Simulation summary

Formula, System, Method, Result
gas-phase ligand exchange MoH2(EtCp)2 + AlCl3 → MoH(EtCp)2Cl + AlHCl2, -, ωB97X-D3(BJ), length of the newly formed Mo–Cl bond in the first product 2.46 angstrom; Mayer bond order (MBO) of the newly formed Mo–Cl bond in the first product 0.81; q_Hirshfeld(Mo) in product 1 0.43 e; length of the newly formed Al–H bond in the second product 1.56 angstrom; Mayer bond order between the newly bonded Al and H atoms in the second product 0.96; Hirshfeld charge on Al in the second product 0.54 e
gas-phase TS for protolytic formation of Mo(OOH)Cl3 from MoCl4 and H2O2 with release of HCl, triplet path, ωB97X-D3(BJ), length of the Mo-Cl bond being cleaved 2.56 angstrom; MBO of the breaking Mo–Cl bond 0.57; length of the H-O bond being cleaved 1.30 angstrom; MBO of the breaking H–O bond 0.35; length of the forming Mo–O bond 2.06 angstrom; forming-bond Mo-O Mayer BO 0.85
gas-phase reaction MoO2Cl2 + HBr → MoO2BrCl + HCl, -, ωB97X-D3(BJ), Mo–Cl interatomic distance for the bond that reacts in the first reactant 2.24 angstrom; Mayer bond index for the Mo-Cl bond that reacts in the first reactant 1.00; Hirshfeld charge q_Mo in reactant 1 0.89 e; reacting H-Br bond distance in reactant 2 1.42 angstrom; Mayer bond order of the reacting H-Br bond in the second reactant 0.99
transition state of the gas-phase abstraction reaction between MoO2Cl2 and GeH3 to give MoO2Cl and GeH3Cl, doublet path, ωB97X-D3(BJ), length of the Mo-Cl bond being cleaved 2.40 angstrom; MBO of the breaking Mo–Cl bond 0.71; length of the forming Ge–Cl bond 2.51 angstrom; forming-bond Ge-Cl Mayer BO 0.41
gas-phase ligand exchange between MoH(O)2Cl and BH3 to form MoH2(O)2 and BH2Cl, -, ωB97X-D3(BJ), Mo–Cl interatomic distance for the bond that reacts in the first reactant 2.24 angstrom; Mayer bond index for the Mo-Cl bond that reacts in the first reactant 1.00; Hirshfeld charge q_Mo in reactant 1 0.86 e; reacting B-H bond distance in reactant 2 1.20 angstrom; Mayer bond order of the reacting B-H bond in the second reactant 0.98; Hirshfeld charge of the boron atom in the second reactant 0.18 e
gas-phase ligand-exchange TS for MoH2Cl2 + BH3 → MoH3Cl + BH2Cl, triplet path, ωB97X-D3(BJ), length of the Mo-Cl bond being cleaved 2.32 angstrom; MBO of the breaking Mo–Cl bond 0.90; length of the B-H bond being cleaved 1.24 angstrom; MBO of the breaking B–H bond 0.71; length of the forming Mo–H bond 1.89 angstrom; forming-bond Mo-H Mayer BO 0.24